Calculated properties

Q: What does vdW-DF3-opt2 give for the point defect Pt_Pd (next to 3 Al and 8 Mg) in Mg4Pd2GaAl in P-6m2 (1 in every 8 substituted) (remark: doubtful: it includes the strain energy of another functional's geometry)?
A: The substitution energy is -0.79 eV.

Q: What does r²SCAN give for the neutral point defect N_i in Zr3Co2Zn in P4/mmm (24-atom supercell, referenced to the pure elements)?
A: The defect formation energy is -3.07 eV.

Task: estimate the WC result for Ti3W4 in R-3m (remark: doubtful: it includes the strain energy of another functional's geometry).
Answer: energy of formation -0.04 eV per atom

Q: What does PET-OMat-S (machine-learned potential) give for HfMoN2 in Pnma?
A: The bulk modulus is 295 GPa.

Task: estimate the r²SCAN result for a (001)-oriented surface of SrRuPb2O6 in P21/c (16.6 Å thick film).
Answer: density of states within about 0.2 eV of the Fermi level 0.220 states/eV per atom, spin polarisation near the Fermi level 52.08 % and largest spin moment on one atom 1.604 μB

Q: What does r²SCAN give for D019 Fe3Ga in P63/mmc?
A: The density of states within about 0.4 eV of the Fermi level is 0.617 states/eV per atom, the spin polarisation near the Fermi level is -44.51 % and the largest spin moment on one atom is 2.634 μB.
In the lab, Fe3Ga (Fm-3m) shows an ordered moment of 1.5 μB (for Fe, 298 K, site A).

Task: estimate the r²SCAN result for Pb substituting for Ba (8-fold site) in Ba2Sc2O5 in P4/mmm (1 in 8).
Answer: lattice constant a 4.145 Å, lattice constant c 8.264 Å, mean distance from the doped site to its 8 nearest neighbours 2.812 Å and change in volume per atom 0.109 %

Task: estimate the vdW-DF2 result for a (100)-cut slab of Sc5SbSe5 (thickness: approx. 12 Å, indexing: ordered cell, substitution: In for outermost Sc).
Answer: calculated band gap 0.00 eV

Q: What does PBEsol give for a neutral H interstitial in YbAgO2 in R-3m (28-atom cell)?
A: The density of states within about 0.4 eV of the Fermi level is 3.038 states/eV per atom.

Task: estimate the LDA result for the (010) surface of PbSnSSe in Cm (8.5 Å film).
Answer: ionization potential 5.21 eV

Q: What does WC give for Li4BaSrO4 in C2/m (remark: doubtful)?
A: The mean electron mass is 0.85 electron masses.

Q: What does r²SCAN give for TaWN2 in Pc?
A: The mean distance from W to its 6 nearest neighbours is 2.213 Å and the mean distance from Ta to its 6 nearest neighbours is 2.203 Å.

Task: estimate the rMS-RPBEl result for an ultrathin sheet of ruthenium diselenide in C2/m (1L nanosheet).
Answer: ionization potential 5.01 eV

Q: What does MS-PBEl give for a (101)-oriented surface of Fe3Pt2Pd in P4/mmm (10.4 Å thick film)?
A: The density of states within about 0.2 eV of the Fermi level is 0.684 states/eV per atom, the spin polarisation near the Fermi level is -50.38 % and the largest spin moment on one atom is 3.192 μB.

Task: estimate the r²SCAN result for a neutral Ne interstitial in CuMnSnSe4 in Imma (28-atom cell).
Answer: largest shift of a host atom 0.244 Å

Task: estimate the r²SCAN+SOC result for the neutral point defect He_i in La3RhIn3Sn2 in P31m (27-atom supercell, referenced to the pure elements) (remark: doubtful: it includes the strain energy of another functional's geometry).
Answer: defect formation energy 1.46 eV

Q: What does r²SCAN give for a (010)-oriented surface of Ta3W2Mo in Cmmm (13.6 Å thick film)?
A: The calculated band gap is 0.00 eV.

Q: What does r²SCAN give for the (110) surface of FeF2 in C2/m (6.5 Å film) (remark: not the ground state)?
A: The ionization potential is 4.24 eV.

Task: estimate the r²SCAN result for the neutral point defect Ge_Si in SnSiGe2 in Pmc21 (32-atom supercell, referenced to the pure elements).
Answer: defect formation energy -0.03 eV

Task: estimate the r²SCAN result for the point defect Ru_Nb in 1T-niobium disulfide (1 in every 9 substituted).
Answer: density of states within about 0.4 eV of the Fermi level 0.391 states/eV per atom

Q: What does HSE06 give for TlAsTe2 in R3m?
A: The calculated band gap is 0.73 eV.
Measurements on TlAsTe2 (amorphous) find an optical gap of 0.62 eV (300 K).

Task: estimate the HSE06 result for Ta5Mo3 in Pmm2.
Answer: density of states within about 0.4 eV of the Fermi level 0.730 states/eV per atom

Q: What does LDA give for a (100)-oriented surface of MnFeSn4 in I422 (12.9 Å thick film)?
A: The work function is 4.53 eV.

Task: estimate the HSE06 result for the point defect Sb_As (site 3 of 4) in In2Ga2Al3As7 in Cm (1 in every 14 substituted) (remark: doubtful: it includes the strain energy of another functional's geometry).
Answer: substitution energy 0.79 eV